Crystal & Symmetry & Case & Functional & Remark & Result \\
\hline
amorphous TiO₂ (4.1 OH/nm²) after the reaction Mo(CO)₆ → Mo(CO)₅* + CO & - & reaction Mo(CO)5* + H2 → Mo(CO)5(H2) (which leaves the surface), 1.46 nm² slab cell, gas phase at 10 Pa & transition-state theory on optB88-vdW//r2SCAN+rVV10 & not checked against measurements; one patch of a glass that a learned potential made & log10 of the net rate per site in s⁻¹ at 150 °C, ignoring competing reactions -4.4; log10 of the net rate per site in s⁻¹ at 250 °C, ignoring competing reactions -2.8; log10 of the net rate per site in s⁻¹ at 350 °C, ignoring competing reactions -1.7; log10 of the net rate per site in s⁻¹ at 450 °C, ignoring competing reactions -0.9 \\
the gas-phase dissociative ionization e⁻ + Si(OH)3(OMe) → Si(OH)2(OMe)⁺ + OH + 2 e⁻ & - & - & PBE0-D3(BJ)//ωB97X-D3(BJ) & not checked against measurements & E$_{th}$ (thermochemical, 0 K) 12.20 eV \\
H on an interstitial site at the (211) twin boundary in C11b-structured WSi$_2$ & - & one solute per 0.85 nm² of boundary area & r²SCAN & not checked against measurements & Rice-Wang change in cleavage work per impurity atom (negative when embrittling), impurity at its minimum-energy site on either cleaved surface -1.27 eV; change in work of separation per unit area (solute at its most stable site on either fracture surface) -0.24 J m⁻²; free surface segregation energy E$_{seg}$ (bulk WSi$_2$ interstitial reference, solute in its lowest-energy site on either fracture surface, exothermic negative) -2.08 eV \\
A-La$_2$O$_3$ & - & H$_\text{i}$–O$_\text{i}$ pair, charge 0, spin 1/2, about Cs symmetry, nucleus: La with 8 O at 2.34 to 3.02 Å, 2.39 Å from the atom with the most spin & DD-PBE0 on HSE06 geometries & this charge is never the stable one; the isotropic part lacks core polarization & isotropic part of the ¹³⁹La hyperfine tensor -19.1 MHz; ¹³⁹La dipolar hyperfine term A$_{dip}$ (A∥ = A$_{iso}$ + 2A_dip) -0.45 MHz \\
CCC(C)O* → CCO* + C2* on Mo(110) & - & - & r2SCAN+rVV10//rev-vdW-DF2 & the same calculation in rev-vdW-DF2 missed its lab check & activation energy from the adsorbed reactant 0.59 eV \\
Si(100)-(2×1) with 0.5 ML OH and 0.5 ML H (one of each on every dimer, OH all on one side of the row) & - & band of the Si-H stretch of SiH bonded to three Si (one mode per cell) at the reacting site after the step O-H* + HfCl4 → O-HfCl3* + HCl, in-plane cell area of 1.2 nm² & GGA-PBEsol & not checked against measurements; the product may have lower forms; rough, from few k-points & absolute IR intensity A per cell (E ∥ surface, both directions summed) 6.9 km/mol \\
reaction TiCl* + H* → Ti* + HCl* on Si-terminated C54-TiSi2(111) & - & - & harmonic transition-state theory on r2SCAN+rVV10//rev-vdW-DF2 & the same calculation in rev-vdW-DF2 missed its lab check on barriers & log10 of the site-normalized forward rate constant in s⁻¹ at unit coverages, 200 °C -11.0; log10 of the site-normalized forward rate constant in s⁻¹ at unit coverages, 300 °C -6.8; log10 of the site-normalized forward rate constant in s⁻¹ at unit coverages, 400 °C -3.9; log10 of the reverse rate constant in s⁻¹ at 300 °C, per site at unit coverages 11.6 \\
β-Si$_3$N$_4$(0001) surface bearing 6.0 OH and 6.0 NH per nm², with adsorbed GeH$_4$ & - & 0.67 intact molecules per nm² & r2SCAN+rVV10 & the surface is metastable, as it has a lower form & minimum nonbonded Ge(ads)···O(surf) distance 3.38 Å; maximum adsorption-induced Ge–H bond length change 0.006 Å \\
t-ZrO$_2$ & - & Ni$_\text{Zr}$ defect & r2SCAN with HSE06 band edges & this method missed its lab check on levels & E$_{ZPL}$ (electron capture, initial charge -1) 3.40 eV; Franck–Condon relaxation energy on electron trapping by the -1 charge state 1.00 eV; avg. phonon energy (e⁻ capture at q = -1) 54 meV; Huang–Rhys factor S (lower bound, electron capture, q = -1) 18.3; classical electron capture barrier for charge state -1 1.44 eV; free-to-bound emission linewidth at 300 K (electron capture in charge state -1) 0.62 eV \\
wurtzite CoO(0001) with 5.7 bridging OH per nm² (a model of native cobalt oxide) & - & full inhibitor layer of aniline (bound by aniline + OH* → C6H6N* + H2O), 3.6 molecules per nm² in a 1.40 nm² surface cell & r2SCAN+rVV10 & - & fraction of the surface shadowed by the molecules' van der Waals spheres 0.86; largest opening diameter 2.7 Å; mean h$_{top}$ of the molecules, measured from the surface 4.3 Å \\
GaAs & F-43m, No. 216 & periodically ordered alloy containing 1 Mg_Ga per 8 Ga lattice sites, neutral Ga$_7$MgAs$_8$ supercell, space group F-43m, (111)[11-2] shear, all other stress components relaxed & r²SCAN & - & volumetric strain at a shear strain of 1.4% 0.0 %; volumetric strain at a shear strain of 3.5% 0.0 %; volumetric strain at a shear strain of 7% -0.1 %; volumetric strain at a shear strain of 10.5% -0.2 %; volumetric strain at a shear strain of 14% -0.5 %; volumetric strain at a shear strain of 17.5% -0.8 % \\
monoclinic HfO$_2$ & - & H$_\text{i}$ defect, net magnetization 1 μB (q = 0), 0 μB (q = -1) & DD-r2SCAN & one charge is never the lowest (negative U) & mass-weighted structural difference ΔQ = (Σ m$_i$ ΔR_i²)^½ between charge states 0 and -1 3.62 amu^½ Å; ΔR$_{max}$ between charge states 0 and -1 0.56 Å \\
an isolated pair of neutral Mn and Mo atoms & - & lowest electronic state found, classical scattering by the repulsive part of the potential, by centre-of-mass energy & scalar-relativistic MP2 & not checked against measurements; less sure, as one determinant describes the pair poorly; far from CCSD(T), as second order isn't enough & σ$_m$ at 100 eV 3.49 Å²; σ$_m$ at 300 eV 2.32 Å²; σ$_m$ at 1000 eV 1.35 Å²; σ$_m$ at 3000 eV 0.705 Å² \\
gaseous Hf(CH2tBu)Cl3 & - & name: trichloro(neopentyl)hafnium & binary-encounter-Bethe (BEB) theory on Hartree-Fock orbitals with an ωB97M-V threshold & not checked against measurements; Hartree-Fock's electronic state may differ from DFT's & total electron ionization cross section at 70 eV 25.2 Å²; total electron ionization cross section at 100 eV 24.5 Å²; total electron ionization cross section at 200 eV 19.4 Å²; total electron ionization cross section at 500 eV 11.3 Å²; total electron ionization cross section at 1000 eV 6.81 Å² \\
the gas-phase dissociative ionization e⁻ + MoOCl3 → MoOCl2 + Cl⁺ + 2 e⁻ & - & - & CCSD(T)//ωB97X-D3(BJ) & not checked against measurements; some of this molecule's thresholds have a large triples correction & E$_{th}$ (thermochemical, 0 K) 16.18 eV \\
the gas-phase ion-pair formation e⁻ + ZnEt(SMe) → ZnEt⁺ + SMe⁻ + e⁻ & - & - & CCSD(T)//ωB97X-D3(BJ) & not checked against measurements & E$_{th}$ (thermochemical, 0 K) 8.58 eV \\
gaseous InCl3(OMe2)⁺ & - & doublet, cation of: trichloro(dimethyl ether)indium & ωB97X-D3(BJ) & - & highest Cl Hirshfeld spin population 0.50; Hirshfeld spin population on the dimethyl ether ligand 0.00 \\
an O vacancy in a stack of orthorhombic Hf0.5Zr0.5O2 between W(001) electrodes & - & 1.9 Å from the electrode's outer plane at interface 2, at a site bonded to 1 W + 2 Zr, 7.5×10¹³ per cm² & LAK & one site in one model; only its sign was checked against measurements & ΔΦ$_B$,n (> 0 when the effective work function increases) -0.07 eV \\
SiO$_2$ on the (001) surface of Si$_{0.5}$Ge$_{0.5}$ constrained in plane to the silicon lattice & - & O atom (bonded to 2 Si at 1.61 to 1.68 Å with an angle of 134°; 3.3 Å from the defect's centre; 0.8 Å into the amorphous SiO2 from the interface) at a Si dangling bond (backed by two Si and one Ge) (charge -1; 0.5 Å into the Si0.5Ge0.5 from the interface) in a stack & HSE06 ΔSCF & atoms' shifts narrowly missed their lab check; one small model of the interface; the alloy is an ordered stand-in & ΔE$_B$(O 1s) referenced to the average line position inside the a-SiO$_2$ layer without the defect -1.69 eV \\
reaction Ir(CH2CHCHCH2)Cp(g) + 18 HCOOH(g) → Ir(s) + 27 CO(g) + 29/2 H2(g) + 9 H2O(g) & - & - & ωB97M-V with measured sublimation enthalpies & this method missed its lab check & reaction enthalpy ΔH at T = 298 K 15.79 eV \\
aqueous Ge(OH)F$_2$-OGe(OH)$_3$ + HCl reaction (Ge–O cleavage, GeO$_2$ cluster model) & - & 3 more waters included explicitly, 1 mol dm⁻³ etchant with its components already associated, proceeds associatively, not by the lowest path found & PBE0-D3(BJ)/SMD//B3LYP-D4 & this method missed its lab check & largest free energy barrier at 25 °C measured from the reactants or any preceding minimum 31.1 kJ mol⁻¹ \\
amorphous In-Ga-Zn oxide (In:Ga:Zn = 5:1:3) & - & Zn atom (neighbours O at 1.94, 2.01 and 2.14 Å; nearest metal Ga at 2.87 Å; 2.02 Å from the defect) with the most spin in its sphere at an O vacancy (charge +1; the missing O was bonded to 2 In and 2 Zn; nearest metals Zn at 2.0 Å, Zn at 2.0 Å, In at 2.5 Å, In at 2.7 Å and Zn at 2.8 Å) & HSE06 on r2SCAN geometries & not checked against measurements; a learned potential made the glass; it may ionize in a larger cell; the isotropic part lacks core polarization; this form is never the stable one in HSE06 & contact hyperfine coupling to the Zn-67 nucleus 365 MHz; smallest-magnitude principal component of the zinc-67 hyperfine interaction 356 MHz; intermediate-magnitude principal component of the zinc-67 hyperfine interaction 357 MHz; largest-magnitude principal value of the ⁶⁷Zn hyperfine tensor 381 MHz \\
gaseous ScFCl2 & - & name: dichlorofluoroscandium & ωB97X-D3(BJ) & - & mode 1 harmonic frequency (6 modes sorted low to high) 84 cm^-1; mode 2 harmonic frequency (6 modes sorted low to high) 98 cm^-1; mode 3 harmonic frequency (6 modes sorted low to high) 137 cm^-1; mode 4 harmonic frequency (6 modes sorted low to high) 389 cm^-1; mode 5 harmonic frequency (6 modes sorted low to high) 494 cm^-1; mode 6 harmonic frequency (6 modes sorted low to high) 718 cm^-1 \\
amorphous In-Ga-Zn oxide (In:Ga:Zn = 4:2:3) & - & In atom (bonded to 6 O at 2.04 to 2.30 Å), defect-free, quenched sample 6 & LAK on r2SCAN geometries & such values missed their lab check, which had only other elements; a learned potential made the glass; the sign means little, as η is near 1 & ¹¹⁵In NQCC (C_Q) 235 MHz \\
low-density amorphous InGaZnO$_4$ (4.75 g/cm³) & - & O atom (bonded to 1 In and 2 Ga; 2.57 Å from the defect) at an O vacancy (charge +2; the missing O was bonded to 3 In; nearest metals In at 2.3 Å, In at 2.5 Å, In at 2.7 Å, Ga at 3.2 Å and Ga at 3.6 Å) & HSE06 on r2SCAN geometries & such values missed their lab check; a learned potential made the glass & ¹⁷O quadrupole coupling C_Q (eQV_zz/h) 5.79 MHz \\
AlMe3 adsorbed on a free monolayer of h-BN & - & 0.74 intact molecules per nm² & CCSD(T)-corrected RPA+rSE//r2SCAN+rVV10 & not checked against measurements; counts from the monomer, though the vapour can be largely dimers & electronic adsorption energy ΔE$_{ads}$, exothermic negative -0.51 eV \\
prereaction complex in the gas-phase formation of Hf(OSiI(OSiH$_3$)$_2$)I3 from HfI$_4$ and Si(O)(OSiH$_3$)$_2$ & - & singlet; second reactant: a molecular model of a silanone, which is an Si=O; surface modeled: silica & PW6B95-D3(BJ)//ωB97X-D3(BJ) & not checked against measurements & enthalpy minus the summed enthalpies of the isolated reactants, all at 298 K -106.3 kJ mol⁻¹ \\
gaseous SnClBr & - & name: bromochlorotin & CCSD(T)//ωB97X-D3(BJ) & not checked against measurements & ionization energy without geometry relaxation 9.96 eV; adiabatic IP 9.75 eV; vertical electron affinity (VEA) 1.43 eV; AEA 1.66 eV; E(neutral) − E(anion) at the anion's equilibrium geometry 1.79 eV \\
HfBe$_2$ & P6/mmm, No. 191 & r²SCAN geometry & GGA-PBEsol & the lattice has imaginary phonons at 295 K in one or more functionals & a-axis ρ₀λ figure of merit in the constant-mean-free-path approximation 11.0 ×10⁻¹⁶ Ω m²; (ρ₀λ)_c, constant mean free path 6.93 ×10⁻¹⁶ Ω m²; resistivity × mean free path (constant MFP, based on direction-averaged conductivity) 9.22 ×10⁻¹⁶ Ω m² \\
the reaction Ru(C2H5)Cp(CO)2* → Ru(C2H4)Cp(CO)2* + H* on Ru(0001) precovered with 7.5 H per nm² & - & 1.59 nm² cell & rev-vdW-DF2 & this method missed its lab check on clean surfaces' barriers & activation energy from the adsorbed reactant 0.71 eV; energy of the activated complex relative to the reactant in the gas phase -1.89 eV; difference in gas-referenced transition-state energy between the covered and clean surfaces (covered − clean) 0.22 eV \\
HfO$_2$/Si(001) & - & O atom (bonded to 3 Hf at 1.99 to 2.32 Å; 3.3 Å from the defect's centre; 3.0 Å into the amorphous HfO2 from the interface) at an O vacancy (charge +2; 4.2 Å into the amorphous HfO2 from the interface) in a stack & r2SCAN ΔSCF on HSE06 geometries & atoms' shifts narrowly missed their lab check; one small model of the interface; includes a wider rearrangement of the stack; atoms move off their sites; the defect has rebonded away from its first site; not converged with the cell's size & ΔE$_B$(O 1s) referenced to the average line position inside the a-HfO$_2$ layer without the defect 0.92 eV \\
isolated neutral O–Sb atom pair & - & lowest electronic state found, relative to the separated-atom limit & scalar-relativistic MP2 & not checked against measurements & potential energy of interaction with the atoms 0.2 Å apart 7607.1 eV; potential energy of interaction with the atoms 0.25 Å apart 4693.5 eV; potential energy of interaction with the atoms 0.3 Å apart 3082.4 eV; potential energy of interaction with the atoms 0.35 Å apart 2142.5 eV; potential energy of interaction with the atoms 0.4 Å apart 1548.4 eV; potential energy of interaction with the atoms 0.45 Å apart 1134.0 eV \\